Simulation summary

BaPtTeO6 in P312 / r2SCAN+rVV10 / formation energy: -1.60 eV/atom
SrBi2O4 in C2/m, P_O (site 2 of 4), sublattice concentration 1/16 / rVV10 / net magnetic moment of the simulation cell (spin only): 1 Bohr magnetons / maximum atom-resolved spin moment: 0.510 Bohr magnetons
Ca2Pt4GaSi3 in C222, In_Si (5-fold site), sublattice concentration 1/9 / HSE06 hybrid DFT (remark: doubtful: it includes the strain energy of another functional's geometry) / substitutional energy: 0.45 eV
MgPt2Si2 in C2/m, (010) surface, 10.3 Å film / HSE06 hybrid DFT / calculated band gap: 0.00 eV
LiH2AsOF6 in Imma, neutral F vacancy (site 1 of 2), 44-atom cell, from the pure elements / HSE06 hybrid DFT (remark: doubtful: it includes the strain energy of another functional's geometry) / defect formation enthalpy ΔHf: 4.12 eV
HfTi2CrC4 in C2/m / PBEsol+DMFT / maximum PM-phase persistent d-shell moment: 1.059 Bohr magnetons / largest instantaneous d-electron local moment: 2.149 Bohr magnetons / quasiparticle mass enhancement factor m*/mb: 1.859
PbSnSTe (010) surface in P2_1/m, 4.3 Å slab / HSE06 hybrid DFT / calculated Eg (direct): 1.947 eV
BeCd3TeSe3 in R3m / PET-MAD-S 1.6 (machine-learned potential) / compression modulus: 50 GPa
SrAu4ZnIn in I-4m2, neutral O interstitial, 28-atom cell / r2SCAN+D4 / electronic DOS in a window of about ±0.4 eV centered on the Fermi energy: 0.281 states/eV per atom
silver monochloride (11-20) surface in R3m, 6.3 Å slab / DFT (PBEsol) / E_vac − E_VBM: 6.44 eV [lab value: AgCl (Fm-3m): ionisation energy 6 eV (photoemission threshold)]
ordered Ga0.75Al0.25P0.5As0.5 in Fmm2 / r2SCAN meta-GGA / compression modulus: 81 GPa
Ti3Ta (100) surface in Imm2, 5.6 Å slab / HSE06 hybrid DFT (remark: doubtful: it includes the strain energy of another functional's geometry) / surface energy per unit area: 2.16 J m⁻²
Cr2CuN in Pmmn / DFT (PBEsol) (remark: doubtful: the average over energy may be far from the value at the Fermi level itself, and can even change the other way) / electronic DOS in a window of about ±0.4 eV centered on the Fermi energy: 0.793 states/eV per atom
K2NaTiOF5 in I4mm, neutral Na-on-K antisite, 30-atom cell / DD-RSH-CAM / calculated width of the largest electronic gap close to EF: 9.783 eV / calculated highest occupied to lowest unoccupied eigenvalue gap: 9.783 eV
W3Mo3Ru7 in R3m, neutral Ru vacancy (next to 3 Mo, 5 Ru and 4 W), 52-atom cell, from the pure elements / HSE06 hybrid DFT (remark: doubtful: it includes the strain energy of another functional's geometry) / defect formation enthalpy ΔHf: 0.86 eV
SrPtAuAl5 in Imm2 / HSE06 hybrid DFT / electronic DOS in a window of about ±0.2 eV centered on the Fermi energy: 0.220 states/eV per atom
ZrTi2Ir in Ama2 / r2SCAN meta-GGA (remark: doubtful) / avg. NN distance rNN: 2.623 Å / cell length a: 5.112 Å / b lattice parameter: 7.288 Å / unit cell dimension c: 7.306 Å
Ag3SeF2 in Immm / DFT-LDA / average volume per atom: 15.7 Å^3/atom
SrSn2Se3 (10-10) surface in P-3m1, 14.8 Å slab / r2SCAN meta-GGA / calculated Eg (direct): 0.786 eV
SrLaAsS in R3m / MACE-MPA-0+D3(BJ) (machine-learned potential) / minimum optical phonon frequency ω_min at the Γ point (imaginary modes negative): 98.66 cm-1
CaMn4Ge6 (001) surface in I-42m, 4.4 Å slab / HSEsol / net magnetization: 1.39 Bohr magnetons per atom
LaRhAsF (101) surface in P4/nmm, 7.3 Å slab / DFT (PBEsol) / E_vac − E_VBM: 2.71 eV
Cu5Au3In in Imm2 / r2SCAN meta-GGA / average volume per atom: 14.7 Å^3/atom
Zr6CN in P-31c, P substituting for N, 1 in 4 / DFT (PBEsol) / substitutional energy: 1.73 eV